DFT results

| Formula | Case | Functional | Remark | Result |
|---|---|---|---|---|
| InGaZnO4 (amorphous, low density, 5.53 g/cm³) | Ga atom (bonded to 4 O; 3.92 Å from the defect) at an O vacancy holding one H (charge -1; as H on metal; the missing O was bonded to 1 In, 1 Ga and 2 Zn; nearest metals Ga at 1.9 Å, Zn at 2.0 Å, In at 2.2 Å, Zn at 2.7 Å and Ga at 3.5 Å) | HSE06 on r²SCAN geometries | such values missed their lab check; a learned potential made the glass; it may ionize in a larger cell; metals trap two of the electrons, and in HSE06 such forms are almost never as stable as charge +1 | gallium-71 quadrupolar coupling C_Q 11.3 MHz |
| amorphous In-Ga oxide (In:Ga = 3:1) | Ga atom (with a share of the trapped electrons; neighbours O at 1.85, 1.93 and 1.94 Å; nearest metal In at 2.71 Å; 1.51 Å from the defect) at an O vacancy (charge 0; the missing O was bonded to 1 In and 2 Ga; nearest metals Ga at 1.5 Å, In at 1.9 Å, Ga at 2.4 Å, Ga at 2.7 Å and Ga at 3.5 Å) | LAK on r²SCAN geometries | such values missed their lab check; a learned potential made the glass | gallium-71 quadrupolar coupling C_Q 19.6 MHz; quadrupole asymmetry parameter η 0.49 |
| amorphous In-Ga-O with In:Ga = 1:1 | Ga atom (bonded to 4 O at 1.79 to 1.83 Å), pristine, quenched model 2 | HSE06 on r²SCAN geometries | such values missed their lab check; a learned potential made the glass | gallium-71 quadrupolar coupling C_Q 12.9 MHz |
| amorphous In-Ga-O with In:Ga = 1:5 | Ga atom (bonded to 4 O; 3.02 Å from the defect) at interstitial H (charge -1; as a hydroxyl; nearest metals Ga at 2.4 Å, Ga at 2.4 Å, In at 2.5 Å, In at 2.6 Å and Ga at 3.0 Å) | r2SCAN meta-GGA | such values missed their lab check; a learned potential made the glass; metals trap two of the electrons, and in HSE06 such forms are almost never as stable as charge +1 | gallium-71 quadrupolar coupling C_Q 34.5 MHz; quadrupole asymmetry parameter η 0.42 |
| amorphous In-Ga-Zn-O (In:Ga:Zn = 1:4:1) | Ga atom (bonded to 4 O at 1.84 to 1.89 Å) (the lower in coupling of 2 such), pristine, quenched model 2 | r²SCAN with semicore states | such values missed their lab check; a learned potential made the glass | gallium-71 quadrupolar coupling C_Q -19.5 MHz |
| Ga2O3 in the amorphous state | Ga atom (bonded to 4 O; 2.96 Å from the defect) at an O vacancy holding one H (charge +1; as H on metal; the missing O was bonded to 3 Ga; nearest metals Ga at 1.9 Å, Ga at 2.2 Å, Ga at 2.3 Å, Ga at 3.3 Å and Ga at 3.7 Å) | HSE06 on r²SCAN geometries | such values missed their lab check; a learned potential made the glass; the sign means little, as η is near 1 | gallium-71 quadrupolar coupling C_Q -18.1 MHz |
| amorphous In-Ga-Zn-O (In:Ga:Zn = 1:1:4) | Ga atom (bonded to 5 O; 3.72 Å from the defect) at an O vacancy (charge +2; the missing O was bonded to 1 In and 3 Zn; nearest metals Zn at 2.0 Å, Zn at 2.3 Å, In at 2.4 Å, Zn at 2.6 Å and Zn at 3.3 Å) | r2SCAN meta-GGA | such values missed their lab check; a learned potential made the glass | gallium-71 quadrupolar coupling C_Q -12.9 MHz; quadrupole asymmetry parameter η 0.72 |
| amorphous In-Ga-O with In:Ga = 1:2 | Ga atom (bonded to 5 O at 1.80 to 2.17 Å), pristine, quenched model 1 | LAK on r²SCAN geometries | such values missed their lab check; a learned potential made the glass | gallium-71 quadrupolar coupling C_Q -28.1 MHz |
| amorphous In-Ga-Zn-O (In:Ga:Zn = 2:1:1) | Ga atom (bonded to 4 O at 1.84 to 1.89 Å), pristine, quenched model 6 | r2SCAN meta-GGA | such values missed their lab check; a learned potential made the glass | gallium-71 quadrupolar coupling C_Q -11.9 MHz; quadrupole asymmetry parameter η 0.69 |
| amorphous In-Ga-Zn-O (In:Ga:Zn = 1:3:2) | Ga atom (bonded to 4 O at 1.81 to 1.90 Å) (the higher in coupling of 2 such), pristine, quenched model 7 | LAK on r²SCAN geometries | such values missed their lab check; a learned potential made the glass | gallium-71 quadrupolar coupling C_Q 19.7 MHz |
| amorphous In-Ga-Zn-O (In:Ga:Zn = 3:1:2) | Ga atom (bonded to 4 O; 3.59 Å from the defect) at interstitial H (charge +1; as a hydroxyl; nearest metals In at 2.6 Å, In at 2.7 Å, Ga at 2.9 Å, In at 3.0 Å and Ga at 3.1 Å) | LAK on r²SCAN geometries | such values missed their lab check; a learned potential made the glass | gallium-71 quadrupolar coupling C_Q 10.7 MHz |
| amorphous In-Ga-Zn-O (In:Ga:Zn = 2:1:2) | Ga atom (bonded to 4 O; to 5 O without the defect; 2.19 Å from the defect) at an O vacancy holding one H (charge +1; as H on metal; the missing O was bonded to 1 In, 1 Ga and 2 Zn; nearest metals Zn at 2.0 Å, Zn at 2.0 Å, Ga at 2.2 Å, In at 2.9 Å and Zn at 3.1 Å) | HSE06 on r²SCAN geometries | such values missed their lab check; a learned potential made the glass; includes a lasting rearrangement of the glass | gallium-71 quadrupolar coupling C_Q 48.3 MHz |